The (110) face of Pt2PdCu3 in P4/mmm, #123 (7.7 Å film) was studied in r2SCAN, where its electron work function equals 5.19 eV.